Computed values

compound & symmetry & case & functional & remark & result & measured \\
\hline
TiTaAl$_2$ & Pmmm & - & SevenNet-0 (machine-learned potential) & - & energy of formation -0.37 eV/atom & - \\
zeta phase FeZn$_{13}$ & - & +1.5% biaxial strain in the (001) plane & DFT (r2SCAN) & - & density of states within about 0.4 eV of the Fermi level 0.282 states/eV per atom & - \\
TaWC & C2/m & - & DFT (PBE) & - & density of states within about 0.2 eV of the Fermi level 0.368 states/eV per atom & - \\
CsCl-type RuAl & - & +1.5% biaxial strain in the (111) plane & WC+SOC & - & density of states within about 0.2 eV of the Fermi level 0.792 states/eV per atom; mean Fermi velocity 5.448 10⁵ m/s & - \\
InGaSeTe & P3m1 & - & rev-vdW-DF2 & - & lattice constant a 4.073 Å; lattice constant c 16.94 Å; density 5.337 g/cm³; mean distance to the nearest neighbour 2.655 Å & - \\
TaNb$_2$C$_3$ & C2/m & C2/m order with 44% unlike pairs & MS2 & - & theoretical band gap 0.00 eV & - \\
SiSb$_2$O$_7$ & P6$_3$/m & - & HSE06@PBE & - & theoretical band gap 3.45 eV & - \\
Cs$_2$PNO$_6$ & Pm & - & DFT (PBEsol) & - & mean distance from the Cs site to its 12 nearest neighbours 3.313 Å & - \\
TaSeS & P-6m2 & - & PBE+D3(BJ) & - & energy of formation -0.99 eV/atom & - \\
In$_2$PSb & P3m1 & -3.6% biaxial strain in the (10-10) plane & DFT (PBEsol) & - & volume 28.3 Å³/atom & - \\
CuSn$_4$ & Ccce & +1.5% biaxial strain in the (010) plane & DFT (PBEsol) & doubtful & density of states within about 0.2 eV of the Fermi level 0.498 states/eV per atom & - \\
ZnSe & - & -0.75% biaxial strain in the (110) plane & DFT (PBEsol) & doubtful & static permittivity 10.2 & unstrained ZnSe (zincblende, F-43m): static permittivity = 9.2 \\
LiBO$_2$ & P2$_1$/c & -1.5% biaxial strain in the (001) plane & GLLB-SC & - & mean electron mass 0.67 m_e & - \\
BiCuSeO & P4/nmm & -2% biaxial strain in the (110) plane & PET-OMat-S (machine-learned potential) & - & volume 17.3 Å³/atom & - \\
AgBi$_3$ & Cmmm & - & DFT (PBEsol) & - & density of states within about 0.2 eV of the Fermi level 0.525 states/eV per atom; mean Fermi velocity 8.112 10⁵ m/s & - \\
La6Mn23C & Fm-3m & - & DFT (PBE) & - & volume 15.3 Å³/atom & - \\
In$_3$Ga$_2$AlN$_6$ & Cm & -0.5% uniaxial strain along [001] & DFT (LDA) & - & mean electron mass 0.08 m_e & - \\
InGaSe$_2$ & - & atomically thin sheet & PBE+SOC & - & theoretical band gap 1.57 eV & - \\
WVN$_2$ & P6$_3$/mmc & - & PET-OMat-S (machine-learned potential) & - & bulk modulus 362 GPa & - \\
Fe$_2$Co$_2$Au$_3$ & I4mm & - & DFT (PBE) & - & net moment 1.31 μB/atom & - \\
HfTiB2 & P21/m & +0.5% biaxial strain in the (001) plane & SCAN & - & density of states within about 0.2 eV of the Fermi level 0.474 states/eV per atom & - \\
ScAuSi & P$\bar{6}$m2 & -1% biaxial strain in the (0001) plane & DFT (PBEsol) & - & energy relative to the unstrained cell 3.522 meV/atom; mean in-plane stress, positive in tension -3.265 GPa & - \\
TiTaWCo$_9$ & P3m1 & +2.4% uniaxial strain along [0001] & DFT (PBEsol) & - & density of states within about 0.4 eV of the Fermi level 1.104 states/eV per atom; energy relative to the unstrained cell 9.069 meV/atom; uniaxial stress, positive in tension 10.80 GPa & - \\
InNbC2 & P63mc & - & DFT (PBE) & doubtful: it includes the strain energy of another functional's geometry & energy of formation 0.51 eV/atom & - \\